DFT results

Bi₂SnO₄ (P1) by r2SCAN+rVV10 => mean atomic volume 17.2 Å3/atom
Sr₂HfZn (P4/nmm) by DFT-r2SCAN => formation energy -0.12 eV atom⁻¹
chalcopyrite CdSiAs₂ (I4̄2d) by r2SCAN+rVV10 => formation energy -0.19 eV atom⁻¹; vs experiment: formation enthalpy -74.5 kJ/mol
Ti₃CrC₄ (I4/mmm), double counting: fixed, bands: r2scan, kelvin: 600 by r2SCAN+DMFT at 600 K with a fixed double counting, paramagnetic => energy gap from paramagnetic DMFT 0.0 eV, largest dynamically screened local magnetic moment along a single axis in the paramagnetic phase (DMFT) 0.70 μB, largest instantaneous local magnetic moment along one axis from DMFT 2.03 μB
U₂Os₃Ir (P6₃/mmc) by DFT-r2SCAN => total magnetic moment per atom 0.62 μ_B/atom
MoCu₃ (P1̄) by DFT-r2SCAN => mean atomic volume 12.6 Å3/atom
BiAuHfTe4 (Cm) by r2SCAN+rVV10 => mean atomic volume 31.7 Å3/atom
Cu₅GaO₄ (C2) by DFT-r2SCAN => formation energy -0.73 eV atom⁻¹
NbCrC₂ (R3̄m) by DFT-PBEsol => theoretical electronic band gap 0.00 eV
Bi₂SO₅ (P1) by r2SCAN+rVV10 => mass density 7.63 g/cm3, energy above the lowest-energy combination of other phases 26 meV per atom, atomisation energy per atom 4.26 eV atom⁻¹
NiPd2 (P-3m1) by DFT-r2SCAN => B_0 179 GPa
Pt₃Ge₅ (P4/mmm) by DFT-r2SCAN => total magnetic moment per atom 0.00 μ_B/atom